reaction Rh(MeCp)(chd)(g) + 63/2 H2O2(g) → Rh(s) + 12 CO2(g) + 39 H2O(g), chd: 1,3-cyclohexadiene by ωB97M(2) with measured sublimation enthalpies (remark: the same calculation in ωB97M-V missed its lab check) => ΔH$_r$ at 298 K -104.42 eV
reaction Co(iPr-amd)2(g) + Si2H6(g) → CoSi2(s) + 2 HiPr-amd(g) + 2 H2(g), HiPr-amd: N,N'-diisopropylacetamidine, iPr-amd: N,N'-diisopropylacetamidinate by ωB97M(2) with measured sublimation enthalpies and rev-vdW-DF2's formation energy of the solid (remark: the same calculation in ωB97M-V missed its lab check) => ΔH$_r$ at 298 K -2.93 eV